## K4Au2PBi in Amm2, -1% uniaxial strain along [100]
PBEsol results
ΔE vs. the undeformed cell: 0.109 meV atom⁻¹
longitudinal stress in uniaxial tension (+) or compression (−): -0.099 GPa

## TlAlO2 in Ima2
r2SCAN results
remark: doubtful
effective mass of electrons: 0.57 mₑ